DFT results

hybrid DFT (HSE06) predicts that SnSeTe (C2/m) has a computed band gap E_g of 0.0 eV.
DFT (r2SCAN) gives Ni2Se (Cmcm) a computed band gap E_g of 0.0 eV.
OFR2 predicts that CuSn2O3 (P4mm) (uniaxial strain ε = -1.5% along [110]) has a computed band gap E_g of 0.0 eV.
OFR2 predicts that KDyO2 (R-3m) has a computed band gap E_g of 0.0 eV.
hybrid DFT (HSE06) gives Sr3Rh7Cu2 (R-3m) (under 10 GPa pressure) a computed band gap E_g of 0.0 eV.
LAK gives Ti3TaNb2GeSi2 (Amm2) a computed band gap E_g of 0.0 eV.
hybrid DFT (HSE06) gives TiTa2NiSi4 (Pmm2) (at 3 GPa) a computed band gap E_g of 0.0 eV.
DFT-PBEsol gives Ca4SnGeSe6 (C2/m) a computed band gap E_g of 1.2 eV.
TASK predicts that C6H6IP (P21/m) (-2.4% uniaxial strain along [010]) has a computed band gap E_g of 3.4 eV.
DD-RSH-CAM gives RhSeBr (P3m1) (at the lattice parameters of RhTeBr) a computed band gap E_g of 2.0 eV.
DFT (r2SCAN) gives ordered AlAs0.75Sb0.25 (I-42m) a computed band gap E_g of 1.4 eV.
r²SCAN+rVV10 gives silver tetracyanoborate (P-43m) (-1.6% (001) biaxial strain) a computed band gap E_g of 4.6 eV.
optB88-vdW gives Nb2TaAu2 (I4/mmm) a computed band gap E_g of 0.0 eV.
N12 predicts that AgAuAl2O4 (P-6m2) has a computed band gap E_g of 0.7 eV.
evGW0@r²SCAN gives InGa3BP5 (R3m) (-0.75% biaxial strain in the (11-20) plane) a computed band gap E_g of 1.0 eV.
DFT-PBEsol predicts that Ga4AlAsP4 (Imm2) has a computed band gap E_g of 1.3 eV.